Calculated properties

At the r2SCAN meta-GGA level, Ba₂Mg₁₇ (R3̄m) shows a permittivity at 633 nm (ε1) of -22 and a permittivity at 633 nm (ε2) of 17. At the r2SCAN meta-GGA level, Np (Pnma) shows a permittivity at 633 nm (ε1) of 0.48 and a permittivity at 633 nm (ε2) of 42. According to r2SCAN meta-GGA, InSc₂Zr₅ (Amm2) has a permittivity at 633 nm (ε1) of -3.2 and a permittivity at 633 nm (ε2) of 20. According to r2SCAN meta-GGA, BaSrAl4 (F-43m) has a permittivity at 633 nm (ε1) of -10 and a permittivity at 633 nm (ε2) of 19. At the r2SCAN meta-GGA level, IrNb₆Rh (Pm3̄) shows a permittivity at 633 nm (ε1) of -5.2 and a permittivity at 633 nm (ε2) of 37. According to r2SCAN meta-GGA, GaSiY₃ (Cmmm) has a permittivity at 633 nm (ε1) of -4.3 and a permittivity at 633 nm (ε2) of 15. At the r2SCAN meta-GGA level, Au₃Mn (I4/mmm) shows a permittivity at 633 nm (ε1) of -6.3 and a permittivity at 633 nm (ε2) of 17. According to r2SCAN meta-GGA, Co₂Ir (Cmcm) has a permittivity at 633 nm (ε1) of -6.7 and a permittivity at 633 nm (ε2) of 41. At the r2SCAN meta-GGA level, Ba₂NNi₂Sn₂ (C2/m) shows a permittivity at 633 nm (ε1) of 1.2 and a permittivity at 633 nm (ε2) of 9.4. At the r2SCAN+rVV10 level, Ba₃Pt₂Sb₄ (C2/m) shows a permittivity at 633 nm (ε1) of 2.5 and a permittivity at 633 nm (ε2) of 13. According to r2SCAN meta-GGA, Nb4NiSi (I422) has a permittivity at 633 nm (ε1) of 4.8 and a permittivity at 633 nm (ε2) of 22. At the r2SCAN meta-GGA level, AlGa₅Mg₂ (Pbam) shows a permittivity at 633 nm (ε1) of -46 and a permittivity at 633 nm (ε2) of 21.